Simulation summary

## single Cu adatom on Si(100)-(2×1):Cl (1 Cl per Si dimer atom), no reaction with the surface
rev-vdW-DF2 results
remark: the same calculation in r2SCAN+rVV10 missed its lab check; an atom lies within the surface
atomic binding energy to the surface, referenced to the atom in vacuum (positive if bound): 1.75 eV